With rev-vdW-DF2, we obtain for atomic H adsorbed on θ-TaN(0001), with a full layer of NH in the places of the next N (surface coverage 1.12 /nm²) (remark: an idealized termination) a shortest adsorbate–surface H–Ta distance of 1.77 angstrom.